Calculated properties

At the r2SCAN meta-GGA level, the (001) surface of CsO3 (space group P21/c) (7.7 Å film) (remark: doubtful: it includes the strain energy of another functional's geometry) shows an E_surf of 0.12 J m⁻².

According to DFT-LDA, the (010) surface of Sc2Te3 (space group C2/m) (18.2 Å film) (remark: doubtful: it includes the strain energy of another functional's geometry) has an E_surf of 0.49 J m⁻².